Calculated properties

We ran PET-OMAD-S (machine-learned potential) on cubic CuAl3 [Pm-3n, no. 223] and found that its aggregate compressional wave velocity VP is 5.254 km s⁻¹, its transverse elastic wave velocity in the polycrystal is 2.146 km s⁻¹ and its Debye temperature derived from elastic moduli is 293.1 K.
When tetragonal YTiCu2 [P4/mmm, no. 123] is calculated with DFT-PBEsol, the aggregate compressional wave velocity VP is 4.809 km s⁻¹, the transverse elastic wave velocity in the polycrystal is 2.346 km s⁻¹ and the Debye temperature derived from elastic moduli is 306.2 K.
We ran DFT-PBEsol on orthorhombic TiTaRuAl3 [Amm2, no. 38] and found that its aggregate compressional wave velocity VP is 5.787 km s⁻¹, its transverse elastic wave velocity in the polycrystal is 2.996 km s⁻¹ and its Debye temperature derived from elastic moduli is 403.5 K.
We ran PET-MAD-S 1.6 (machine-learned potential) on cubic FrCsAgScCl6 [F-43m, no. 216] and found that its aggregate compressional wave velocity VP is 3.433 km s⁻¹, its transverse elastic wave velocity in the polycrystal is 1.894 km s⁻¹ and its Debye temperature derived from elastic moduli is 204.9 K.
We ran PET-OMat-S (machine-learned potential) on cubic V6RhSi [Pm-3, no. 200] and found that its aggregate compressional wave velocity VP is 6.825 km s⁻¹, its transverse elastic wave velocity in the polycrystal is 3.646 km s⁻¹ and its Debye temperature derived from elastic moduli is 512.0 K.
We ran MACE-MPA-0 (machine-learned potential) on cubic TiAuZn2 [Fm-3m, no. 225] and found that its aggregate compressional wave velocity VP is 4.414 km s⁻¹, its transverse elastic wave velocity in the polycrystal is 2.417 km s⁻¹ and its Debye temperature derived from elastic moduli is 322.5 K.
We ran DFT-PBEsol on tetragonal MoMn2Pt [P4/mmm, no. 123] and found that its aggregate compressional wave velocity VP is 5.954 km s⁻¹, its transverse elastic wave velocity in the polycrystal is 3.352 km s⁻¹ and its Debye temperature derived from elastic moduli is 473.7 K.
We ran PET-OMAD-S (machine-learned potential) on ScNi [Pm-3m] and found that its aggregate compressional wave velocity VP is 5.528 km s⁻¹, its transverse elastic wave velocity in the polycrystal is 2.872 km s⁻¹ and its Debye temperature derived from elastic moduli is 386.3 K.
When ScRh (Pm-3m) is measured, the Debye temperature is 409 K (CsCl type, calorimetric, extrapolated to 0 K). We ran DFT-PBEsol on B2 ScRh and found that its aggregate compressional wave velocity VP is 5.584 km s⁻¹, its transverse elastic wave velocity in the polycrystal is 2.854 km s⁻¹ and its Debye temperature derived from elastic moduli is 376.3 K.
When YRhPdZn [F-43m] is calculated with SevenNet-0 (machine-learned potential), the aggregate compressional wave velocity VP is 3.763 km s⁻¹, the transverse elastic wave velocity in the polycrystal is 0.756 km s⁻¹ and the Debye temperature derived from elastic moduli is 99.05 K.
When orthorhombic ordered PtSi0.5Ge0.5 [Pmc21, no. 26] is calculated with hybrid DFT (HSE06), the aggregate compressional wave velocity VP is 4.482 km s⁻¹, the transverse elastic wave velocity in the polycrystal is 2.223 km s⁻¹ and the Debye temperature derived from elastic moduli is 297.2 K.
When monoclinic SnSi4Ge2C [Cm, no. 8] is calculated with PET-OMAD-S (machine-learned potential), the aggregate compressional wave velocity VP is 5.940 km s⁻¹, the transverse elastic wave velocity in the polycrystal is 3.289 km s⁻¹ and the Debye temperature derived from elastic moduli is 409.1 K.
We ran DFT (r2SCAN) on orthorhombic Sr2PdPtGe6 [Amm2, no. 38] and found that its aggregate compressional wave velocity VP is 4.223 km s⁻¹, its transverse elastic wave velocity in the polycrystal is 2.193 km s⁻¹ and its Debye temperature derived from elastic moduli is 266.3 K.
We ran hybrid DFT (HSE06) on Ir2CoNiCu2Al6 [I4mm] and found that its aggregate compressional wave velocity VP is 6.045 km s⁻¹, its transverse elastic wave velocity in the polycrystal is 3.454 km s⁻¹ and its Debye temperature derived from elastic moduli is 490.3 K.
When monoclinic Mg5ZnSe6 [Cm, no. 8] is calculated with DFT-PBEsol, the aggregate compressional wave velocity VP is 4.451 km s⁻¹, the transverse elastic wave velocity in the polycrystal is 2.110 km s⁻¹ and the Debye temperature derived from elastic moduli is 240.2 K.
We ran PET-MAD-S 1.6 (machine-learned potential) on cubic PdCu4Sn [F-43m, no. 216] and found that its aggregate compressional wave velocity VP is 4.195 km s⁻¹, its transverse elastic wave velocity in the polycrystal is 1.935 km s⁻¹ and its Debye temperature derived from elastic moduli is 271.7 K.